Computed values

Calculations on BaCuMnSe3 (Cmcm) with DFT-PBEsol yield a density of electronic states g(E) within roughly 0.4 eV on either side of the Fermi level of 0.388 states/eV per atom, a spin polarisation of the electronic states near the Fermi level of 75.85 %, a Voigt–Reuss–Hill shear modulus of 21.00 GPa, an isotropic Young's modulus in the Voigt–Reuss–Hill (VRH) scheme of 55.99 GPa, a largest atomic spin magnetic moment of 3.840 μB and a Poisson's ratio (Voigt–Reuss–Hill average) of 0.333.

With DFT-PBEsol, we obtain for the (0 1 0) surface of monoclinic GeSiN2O (Cc) (thickness t = 8.5 Å) a specific surface energy of 1.90 J m-2.

Calculations on Ca3Cu7Zn2 (R-3m) with N12 yield a density of electronic states g(E) within roughly 0.4 eV on either side of the Fermi level of 0.470 states/eV per atom.

With hybrid DFT (HSE06), we obtain for tetragonal CeRh2Ge2 (I4/mmm) (remark: doubtful) a net spin moment of 0.17 μ_B/atom.

Calculations on hexagonal ditungsten trinitride with mBEEF yield a density of electronic states g(E) within roughly 0.4 eV on either side of the Fermi level of 0.370 states/eV per atom.

With rVV10, we obtain for a sheet of Zr2SSe3 (Pmn21) (1 layer) an enthalpy of formation of -1.31 eV atom⁻¹.

Calculations on rhombohedral KTiS2 (R-3m) with PBEsol+DMFT yield a largest persistent d-electron local moment in the paramagnet of 0.468 μB, a largest unscreened (instantaneous) d-shell local moment of 1.540 μB and a quasiparticle mass enhancement factor m*/m_b of 1.524.

Calculations on Hf4Ta4Mn7Ru (P-43m) with SevenNet-l3i5 (machine-learned potential) yield an enthalpy of formation of -0.21 eV atom⁻¹.